Relaxed structures from a DFT study of randomly placed W atoms on Al sites in Al3Sc (Pm-3m); 12.0 per 100 lattice sites, or 16% of the Al sites

They can include metastable forms, forms that only their symmetry keeps from distorting, and reference structures, such as a clean host or a free molecule. Many lattices were held, and may come from another functional. Learned potentials proposed many of the starting structures, and made any amorphous part.

A periodic cell (131 Al, 52 Sc and 25 W atoms), relaxed in PBEsol with the lattice free:
208
Lattice="-0.0074 8.1912 -12.1721 0.0223 12.2899 8.1167 16.3144 0.0161 0.0207" pbc="T T T"
Sc 8.124 8.202 -12.157
Al 14.288 8.208 -10.162
Al 2.011 8.113 -10.082
Al 10.209 8.118 -10.101
Al 6.084 8.184 -10.125
Al 4.032 10.225 -10.141
Al 8.138 10.232 -10.113
Al 12.322 10.238 -10.089
Al 16.267 10.235 -10.103
Al 14.273 6.132 -8.111
Al 6.1 6.16 -8.074
Sc 4.065 8.181 -8.075
Sc 8.078 8.214 -8.1
Sc 12.314 8.216 -8.121
Sc 16.292 8.178 -8.102
W 14.306 10.258 -8.106
Sc 0.005 12.274 -8.132
Sc 4.041 12.298 -8.107
Sc 8.151 12.259 -8.101
Sc 12.248 12.281 -8.111
W 1.997 5.999 -7.989
W 10.208 6.227 -7.982
Al 2.092 10.226 -8.043
Al 10.187 10.191 -8.014
Al 6.03 10.261 -7.968
Al 6.161 14.312 -8.02
Al 10.115 14.323 -8.027
W 2.029 4.234 -6.205
W 10.209 8.054 -6.217
Al 6.135 4.133 -6.063
Al 0.041 6.124 -6.109
Al 3.989 6.111 -6.099
Al 8.221 6.164 -6.091
Al 12.186 6.167 -6.093
Al 2.067 8.243 -6.073
Al 14.302 8.288 -6.106
Al 8.209 10.156 -6.055
Al 12.253 10.16 -6.142
Al 16.309 10.228 -6.085
Al 2.06 12.196 -6.052
Al 14.262 12.188 -6.121
Al 16.301 14.321 -6.117
Al 2.054 16.342 -6.092
Al 14.297 16.41 -6.069
Al 6.022 8.246 -6.015
W 3.993 10.26 -5.97
Al 6.116 12.319 -6.006
Al 10.177 12.376 -6.042
W 8.142 14.334 -5.973
Al 12.214 14.285 -5.984
Al 4.119 14.353 -6.032
Al 6.148 16.285 -6.022
W 10.091 16.136 -5.931
W 14.202 18.499 -4.259
Al 2.046 18.473 -4.162
Al 10.255 18.466 -4.236
Al 10.201 6.196 -4.095
Al 14.276 6.175 -4.068
Al 10.218 10.12 -4.142
Sc 12.228 12.186 -4.07
Sc 4.058 12.335 -4.053
Sc 16.31 12.312 -4.099
Sc 12.295 16.447 -4.073
Sc 16.304 16.392 -4.093
Al 6.103 18.451 -4.065
Sc 4.073 4.131 -4.03
Sc 8.118 4.123 -4.025
Sc 12.257 4.134 -4.027
Sc 16.303 4.164 -4.038
Al 2.089 6.104 -4.012
Al 6.05 6.163 -3.969
Sc 4.049 8.193 -3.996
Sc 8.156 8.15 -4.04
Sc 12.255 8.173 -4.028
Sc 16.297 8.188 -4.03
W 2.013 10.234 -4.039
Al 14.309 10.239 -3.951
Al 6.083 10.286 -4.039
Sc 8.269 12.219 -4.011
W 6.231 14.295 -4.018
Al 14.289 14.303 -4.023
W 10.283 14.358 -3.95
Sc 4.079 16.395 -4.05
Sc 8.176 16.497 -3.977
Sc 4.087 20.471 -4.047
Al 1.968 14.36 -3.938
W 6.19 12.411 -2.151
W 12.298 14.326 -2.167
Al 0.115 2.025 -2.057
Al 8.238 2.051 -2.052
Al 12.138 2.125 -2.063
Al 10.184 4.05 -2.053
W 0.11 10.306 -2.138
Al 4.077 10.366 -2.079
Al 1.966 12.301 -2.067
Al 4.176 14.331 -2.066
Al 8.183 14.325 -2.062
Al 6.144 16.369 -2.052
Al 14.285 16.402 -2.124
Al 16.314 18.449 -2.058
Al 3.969 1.993 -2.037
Al 14.279 4.147 -2.005
Al 2.074 4.216 -1.957
Al 6.054 4.158 -1.99
Al 0.057 6.147 -1.969
Al 8.198 6.144 -1.987
Al 12.209 6.138 -2.003
Al 6.104 8.164 -2.015
Al 10.189 8.206 -1.994
Al 2.037 8.254 -2.017
Al 14.322 8.271 -2.018
Al 12.232 10.219 -2.003
Al 8.129 10.257 -2.011
Al 14.279 12.271 -2.003
Al 10.297 12.362 -2.021
W 16.178 14.301 -2.039
Al 1.965 16.382 -2.002
Al 10.283 16.372 -1.991
Al 4.002 18.419 -1.981
Al 8.269 18.459 -1.954
Al 12.252 18.473 -2.029
W 3.955 6.207 -1.833
Al 2.041 1.984 -0.082
Al 14.28 2.09 -0.056
Al 6.158 10.333 -0.083
Al 10.292 14.339 -0.12
Al 14.238 14.3 -0.058
Al 2.007 14.386 -0.064
Sc 12.227 0.055 -0.026
Al 6.113 2.054 -0.02
Al 10.185 2.056 0.029
Sc 4.091 4.059 0.037
Sc 8.161 4.088 0.044
Sc 12.235 4.099 0.024
Sc 16.305 4.084 0.001
Al 10.208 6.141 0.041
W 2.081 6.247 -0.01
Al 6.092 6.164 -0.042
Sc 8.19 8.216 0.048
Sc 12.233 8.185 -0.007
Sc 4.157 8.316 0.019
Sc 16.294 8.287 -0.037
Al 14.289 10.247 0.038
Al 2.001 10.262 -0.006
Sc 4.122 12.331 -0.012
Sc 8.204 12.301 0.015
Sc 16.322 12.336 0.047
Al 6.17 14.314 -0.048
Sc 4.142 16.373 -0.016
Sc 8.164 16.41 0.033
Sc 12.282 16.388 0.008
Sc 16.233 16.352 -0.034
Al 14.278 6.201 0.066
Al 10.258 10.259 0.11
Sc 12.254 12.264 0.07
Al 0.024 6.214 1.94
W 2.039 8.124 1.898
Al 2.017 4.138 1.962
Al 8.172 6.141 2.049
Al 3.986 6.182 1.988
Al 12.313 6.151 2.04
Al 6.156 8.168 2.049
W 14.209 8.312 2.044
Al 4.021 10.232 2.029
Al 2.073 12.322 1.981
Al 6.145 12.325 2.027
Al 0.128 14.426 2.037
Al 4.013 14.416 2.014
Al 10.224 16.367 2.042
Al 14.265 16.385 2.038
Al 14.292 4.022 2.071
Al 6.106 4.127 2.063
Al 10.21 4.081 2.058
Al 10.267 8.27 2.088
Al 16.299 10.202 2.124
Al 8.185 10.26 2.059
Al 10.247 12.305 2.129
Al 14.262 12.274 2.101
Al 8.281 14.351 2.077
Al 12.146 14.375 2.11
W 12.529 10.097 2.313
Al 2.035 6.173 3.984
Al 14.314 6.166 3.956
Sc 4.083 8.169 4.04
Al 2.051 10.255 4.044
Sc 4.101 12.301 4.024
Sc 0.061 12.354 4.028
Sc 8.139 8.192 4.071
Sc 16.324 8.169 4.088
Al 6.113 10.225 4.102
Sc 8.148 12.306 4.068
Sc 12.233 12.432 4.094
Al 2.072 14.369 4.075
Al 6.102 14.365 4.085
W 10.169 14.399 4.08
Al 14.333 14.414 4.057
Sc 12.204 8.026 4.174
Al 10.296 10.154 4.206
W 14.248 10.29 4.241
Al 0.076 10.341 6.038
W 12.395 10.282 6.027
W 2.081 12.282 6.047
Al 10.237 12.35 6.02
Al 8.229 10.226 6.091
Al 4.005 10.286 6.065
Al 6.136 12.305 6.091
Al 14.288 12.348 6.066
Sc 0.032 12.297 8.068

A periodic cell (131 Al, 52 Sc and 25 W atoms), relaxed in PBEsol with the lattice free:
208
Lattice="-12.2368 -8.1325 -4.0869 -8.1635 4.076 12.2578 -4.0902 12.2154 -8.1731" pbc="T T T"
Al -12.262 6.11 -10.263
W -14.347 4.097 -10.108
W -14.352 2.21 -8.317
Sc -12.199 4.097 -8.153
Al -14.293 6.11 -8.206
Al -10.207 6.12 -8.174
Sc -8.143 8.121 -8.172
Al -14.275 -2.025 -8.08
Sc -16.414 4.102 -8.055
Sc -12.249 8.127 -8.141
Al -6.134 10.165 -8.138
W -12.246 -1.991 -6.173
Al -14.238 0.032 -6.207
Al -12.354 2.057 -6.199
Al -14.308 4.01 -6.165
Al -6.108 8.151 -6.169
Al -6.108 12.334 -6.166
Al -10.257 -0.043 -6.147
Al -16.3 1.977 -6.14
Al -8.19 2.008 -6.132
Al -10.197 4.046 -6.113
Al -18.392 4.108 -6.076
Al -16.272 6.129 -6.052
Al -12.286 6.103 -6.135
Al -8.14 6.079 -6.121
Al -14.251 8.223 -6.063
Al -10.206 8.186 -6.082
Al -8.233 10.211 -6.08
Al -4.064 10.243 -6.105
Sc -12.208 -4.037 -4.226
Al -18.336 2.011 -4.159
Al -14.217 -2.079 -4.134
Al -10.28 -2.068 -4.088
Sc -16.299 0.007 -4.075
Sc -12.259 0.013 -4.118
Sc -8.191 -0.027 -4.085
Al -6.114 2.011 -4.115
Sc -4.101 4.044 -4.09
Sc -16.327 4.115 -4.074
Sc -12.242 4.082 -4.125
Sc -8.161 4.051 -4.098
Al -18.365 6.159 -4.057
Sc -12.299 8.046 -4.079
Sc -8.096 8.103 -4.145
Sc -4.12 8.146 -4.093
Sc -16.341 8.181 -4.079
Al -10.19 2.031 -4.043
Al -14.28 2.109 -4.023
Al -14.281 6.094 -3.971
Al -6.127 6.112 -3.992
W -10.152 10.121 -4.025
Al -6.14 10.124 -3.955
Al -14.236 10.184 -4.014
Sc -8.157 12.225 -4.049
Al -10.231 6.12 -3.897
W -14.093 -4.343 -2.164
Al -8.291 -2.157 -2.054
Al -16.191 -2.077 -2.099
Al -14.24 -0.015 -2.061
Al -6.188 0.09 -2.057
Al -16.261 2.114 -2.055
Al -6.179 3.932 -2.05
W -10.27 8.354 -2.148
Al -8.14 10.117 -2.06
W -12.151 -6.112 -1.986
W -10.381 -4.244 -2.032
Al -12.233 -2.134 -2.039
Al -10.206 0.024 -2.045
W -8.317 2.025 -1.953
Al -4.031 2.034 -1.974
Al -12.237 2.084 -2.004
Al -18.36 4.113 -2.027
Al -10.205 4.09 -2.008
Al -2.029 4.101 -2.039
W -14.141 4.186 -2.021
W -12.355 6.033 -1.973
Al -20.442 6.136 -2.021
Al -16.267 6.103 -2.038
Al -4.178 6.141 -2.037
Al -8.14 6.223 -2.049
W -6.139 8.144 -2.027
Al -18.385 8.24 -1.989
Al -14.249 8.204 -2.005
W -12.151 10.064 -1.964
Al -16.431 10.201 -2.008
Al -10.189 12.092 -2.017
Sc -16.304 -4.098 -0.103
Sc -8.177 -0.082 -0.052
W -10.059 2.028 -0.146
Al -14.255 2.098 -0.074
Al -10.147 6.199 -0.093
Al -10.205 14.314 -0.07
Al -14.263 -6.061 -0.001
Al -14.313 -2.076 -0.017
Al -10.177 -2.121 0.005
Sc -16.309 0.027 -0.048
Sc -12.226 -0.022 -0.01
Sc -4.102 -0.044 0.01
Al -6.22 1.957 0.037
Al -18.347 2.065 -0.012
Sc -20.418 4.093 -0.018
Sc -16.318 4.099 -0.005
Sc -12.184 4.074 0.042
Sc -8.14 4.128 -0.003
Sc -4.139 4.078 -0.021
Al -14.318 6.085 -0.008
Al -6.18 6.177 -0.006
Sc -20.41 8.163 0.006
Sc -16.359 8.171 0.006
Sc -8.14 8.183 0.033
W -18.394 10.197 0.018
Al -14.209 10.18 0.025
Al -10.24 10.167 0.032
Sc -12.222 12.27 -0.014
Sc -8.136 12.265 0.038
Sc -12.22 -4.071 0.136
Al -6.139 -2.047 0.067
W -2.053 2.142 0.08
Al -18.321 6.119 0.114
Al -22.466 6.177 0.064
Sc -12.252 8.112 0.068
W -16.467 -2.138 1.966
Al -14.324 -0.071 2.008
Al -18.317 -0.023 2.012
Al -10.142 -0.035 2.019
Al -16.308 2.046 2.02
Al -12.137 1.981 1.986
Al -8.183 1.953 2.008
Al -4.114 1.999 1.978
Al -20.449 2.101 2.014
Al -10.092 4.081 1.956
Al -18.315 4.186 2.032
Al -14.33 4.153 2.042
Al -6.194 4.225 2.005
W -16.254 6.137 2.047
Al -18.303 8.149 1.988
Al -14.308 8.173 2.048
Al -16.422 10.205 1.988
W -12.243 10.182 1.983
Al -8.117 10.224 2.035
Al -18.391 12.127 2.006
Al -14.263 12.118 2.013
Al -10.24 12.14 2.014
Al -12.262 14.278 2.031
Al -14.346 -3.978 2.051
Al -12.217 -2.003 2.073
W -6.213 -0.12 2.094
Al -22.472 4.154 2.075
Al -12.184 6.091 2.051
Al -20.507 6.189 2.066
W -8.226 6.163 2.065
Al -6.15 8.031 2.066
Al -10.181 8.186 2.061
W -7.929 -1.92 2.226
Al -18.335 -2.016 4.006
Al -14.347 -2.009 3.995
Sc -20.42 0.053 4.035
Al -6.128 2.066 4.049
Sc -12.232 4.021 3.991
Sc -20.419 4.131 4.038
Sc -8.167 4.119 4.045
Al -18.29 6.131 3.955
Al -14.24 10.169 3.969
Al -10.269 10.188 3.977
Sc -12.262 12.22 4.05
Sc -16.323 -4.056 4.132
Sc -16.328 0.018 4.06
Sc -12.254 0.002 4.078
Al -14.269 2.026 4.073
Al -18.422 2.075 4.109
Al -10.177 2.072 4.148
Sc -16.319 4.066 4.079
Al -14.284 6.113 4.07
Al -10.159 6.098 4.095
Al -6.156 6.1 4.059
Sc -16.327 8.165 4.104
Sc -12.238 8.163 4.059
Sc -8.161 8.219 4.095
Sc -8.163 0.035 4.218
Al -18.401 0.074 6.047
Al -18.371 -3.973 6.133
Al -20.505 -2.006 6.114
Al -16.306 2.032 6.121
Al -12.173 2.064 6.109
Al -4.17 2.088 6.121
Al -8.137 2.183 6.134
Al -14.239 4.161 6.11
W -10.298 4.194 6.12
W -6.024 4.21 6.104
W -12.117 5.96 6.054
Al -8.157 6.056 6.11
Al -14.222 8.032 6.108
Al -10.268 8.111 6.099
Al -12.25 10.19 6.139
Al -16.271 -2.014 6.181
Al -14.294 -0.077 6.156
Al -10.188 -0.103 6.157
Al -10.198 2.088 8.092
Al -10.248 6.1 8.085
Sc -16.352 -0.011 8.164
Sc -12.257 0.02 8.171
Al -14.304 2.05 8.164
Sc -12.261 4.053 8.219
Sc -8.175 4.121 8.207
Al -18.397 -2.049 8.256
Al -12.253 2.015 10.231
Al -10.232 4.16 10.276
Sc -8.197 4.09 12.216

A periodic cell (131 Al, 52 Sc and 25 W atoms), relaxed in PBEsol with the lattice free:
208
Lattice="-4.0483 12.2295 -0.0153 -0.014 0.0158 -16.379 -16.2329 -4.0898 -0.01" pbc="T T T"
Sc -16.247 -4.024 -16.373
Sc -12.162 0.033 -16.384
Sc -8.124 -0.018 -16.363
Sc -4.091 -0.024 -16.357
Al -10.183 1.996 -16.369
Al -6.113 2 -16.357
Sc -12.124 4.13 -16.381
Sc -8.113 4.073 -16.38
Sc -4.08 8.213 -16.382
Al -14.222 -2.017 -16.319
Al -14.118 2.087 -16.283
Al -2.027 2.072 -16.31
Al -14.232 6.123 -16.308
W -16.355 -1.818 -14.369
Al -6.129 -0.158 -14.36
Al -16.427 2.032 -14.405
Al -18.227 4.134 -14.442
Al -10.177 4.112 -14.393
W -2.015 4.072 -14.383
Al -6.112 4.233 -14.371
Al -8.13 6.14 -14.409
Al -4.02 6.083 -14.433
Al -12.092 6.212 -14.387
W -16.149 6.254 -14.358
W -14.329 8.034 -14.358
Al -6.091 8.049 -14.4
Al -18.267 8.167 -14.362
Al -10.121 8.182 -14.436
Al -12.163 10.105 -14.385
Al -8.172 10.163 -14.384
Al -12.1 -2.064 -14.343
Al -14.194 0.052 -14.344
Al -10.214 0.118 -14.32
Al -2.005 0.068 -14.35
Al -8.115 2.048 -14.337
W -12.185 2.094 -14.323
Al -4.054 2.082 -14.325
Al -14.215 4.089 -14.345
Al -4.088 10.245 -14.328
Al -10.147 -2.074 -12.38
Al -14.274 -1.984 -12.417
Al -14.191 2.066 -12.414
Al -10.195 2.073 -12.396
Al -2.03 2.118 -12.386
Al -14.257 6.145 -12.363
Sc -4.057 8.194 -12.359
Sc -16.262 -3.99 -12.32
Sc -16.266 0.041 -12.252
Sc -12.184 0.013 -12.286
Sc -8.129 0.005 -12.314
Sc -4.073 0.028 -12.349
Al -6.1 2.03 -12.325
Sc -16.282 4.091 -12.302
Sc -12.166 4.11 -12.289
Sc -8.103 4.074 -12.289
Sc -4.093 4.072 -12.304
Al -18.256 6.103 -12.294
Al -2.079 6.127 -12.293
Sc -12.203 8.143 -12.269
Sc -16.292 8.191 -12.257
Al -10.125 6.17 -12.213
Al -6.077 6.161 -12.204
Sc -8.073 8.183 -12.219
Al -10.123 10.155 -12.18
Al -6.093 10.23 -12.187
Al -12.221 -2.02 -10.276
Al -14.246 0.006 -10.279
Al -10.129 -0.013 -10.277
Al -8.115 2.025 -10.263
Al -12.199 2.063 -10.26
W -18.349 4.082 -10.263
Al -14.226 4.083 -10.263
Al -10.139 4.053 -10.255
Al -6.095 4.051 -10.252
Al -4.013 6.179 -10.26
Al -18.328 8.219 -10.257
Al -16.375 -2.044 -10.163
Al -6.056 -0.005 -10.247
Al -2.084 0.069 -10.194
Al -16.372 2.09 -10.241
Al -3.977 2.063 -10.232
Al -2.066 4.013 -10.177
Al -16.375 6.053 -10.242
Al -12.147 6.147 -10.244
Al -8.093 6.157 -10.244
Al -14.245 8.157 -10.245
W -5.956 8.245 -10.158
Al -12.123 10.155 -10.233
Al -4.028 10.166 -10.231
W -8.094 10.291 -10.228
W -10.17 8.209 -10.137
W -9.917 10.05 -8.488
W -6.287 10.086 -8.489
Sc -12.178 0.034 -8.289
Al -18.286 6.08 -8.255
Al -10.17 6.098 -8.276
Al -6.053 6.094 -8.277
Sc -16.274 -0.009 -8.191
Sc -8.107 -0.009 -8.238
Sc -0.054 0.001 -8.175
Sc -4.082 0.108 -8.168
Al -10.142 2.03 -8.183
Sc -16.271 4.06 -8.189
Sc -12.197 4.056 -8.219
Sc -8.115 4.06 -8.206
Sc -4.087 4.075 -8.188
Al -14.244 6.096 -8.236
Al -2.048 6.167 -8.226
Sc -12.25 8.125 -8.2
Sc -16.267 8.153 -8.229
Al -14.205 -2.009 -8.141
Al -10.214 -2.035 -8.127
Al -14.245 1.991 -8.112
Al -6.083 2.063 -8.131
Sc -8.058 7.993 -8.133
Sc -4.02 8.144 -8.128
W -2.141 2.068 -8.044
Al -12.073 10.199 -6.254
Al -16.262 -1.994 -6.188
W -12.305 -1.914 -6.168
W -14.098 -0.141 -6.159
Al -10.178 -0.07 -6.184
Al -6.054 0.039 -6.151
Al -2.09 0.017 -6.179
Al -12.24 1.991 -6.164
Al -10.137 4.077 -6.186
Al -18.226 8.179 -6.156
Al -10.126 8.163 -6.219
Al -8.079 10.14 -6.231
Al -4.165 10.211 -6.199
Al -16.288 1.959 -6.074
Al -8.049 2.028 -6.118
W -4.076 2.051 -6.095
Al -18.245 3.978 -6.052
Al -6.034 4.033 -6.062
Al -14.206 4.134 -6.105
Al -2.092 4.097 -6.099
Al -16.18 6.085 -6.093
Al -12.264 6.106 -6.145
Al -7.942 6.054 -6.091
Al -6.06 8.13 -6.082
Al -14.273 8.159 -6.108
Al -4.06 6.108 -6.009
Al -14.173 1.96 -4.19
W -6.003 1.996 -4.18
Al -2.06 1.976 -4.172
Al -10.141 6.128 -4.154
Sc -12.152 8.17 -4.176
Al -10.126 10.139 -4.151
Al -14.154 -2.017 -4.134
Al -10.184 -1.977 -4.115
Sc -4.061 -0.067 -4.085
Sc -16.233 -0.03 -4.056
Sc -8.096 -0.029 -4.132
Sc -16.212 4.047 -4.08
Sc -4.04 4.03 -4.063
Sc -12.13 4.061 -4.115
Sc -8.131 4.063 -4.126
W -14.143 6.096 -4.12
Sc -20.276 8.141 -4.11
Sc -16.222 8.137 -4.105
Sc -8.081 8.127 -4.106
Sc -4.054 8.214 -4.075
Sc -12.135 0.015 -4.04
Al -10.123 1.979 -4.042
Al -18.304 6.118 -4.044
Al -6.03 10.202 -4.001
W -6.046 6.072 -3.884
W -2.072 6.105 -3.94
Al -14.156 8.055 -2.164
Al -16.239 -2.053 -2.071
Al -12.05 -1.997 -2.051
Al -8.099 1.96 -2.112
Al -4.132 1.976 -2.07
Al -16.296 2.055 -2.063
Al -6.11 3.984 -2.094
Al -14.164 4.115 -2.092
Al -2.048 4.085 -2.051
Al -16.114 6.09 -2.131
Al -12.134 6.126 -2.083
Al -18.269 8.088 -2.064
Al -5.988 8.192 -2.067
Al -8.127 -2.024 -2.014
Al -6.106 -0.062 -2.046
Al -1.997 -0.05 -2.028
Al -14.178 0.035 -2.037
W -10.104 -0.006 -2.029
Al -12.04 2.022 -2.043
Al -18.322 4.095 -2.044
Al -10.111 4.197 -2.005
Al -8.112 6.118 -2.042
Al -4.03 6.116 -2.046
Al -10.141 8.138 -2.012
Al -8.207 10.16 -2.035
W -4.026 10.23 -2.035
W -6.052 6.072 -0.23
Sc -16.176 0.018 -0.1
W -2.085 6.001 -0.07
Sc -16.197 8.159 -0.079
Al -6.005 10.237 -0.098
Al -10.128 -2.046 -0.008
Sc -4.114 3.995 -0.012
Sc -16.21 4.056 -0.032
Al -18.234 6.128 -0.039
W -10.072 6.186 -0.033
Sc -12.195 8.129 -0.026
Sc -8.04 8.171 -0.046
W -10.143 10.134 -0.035
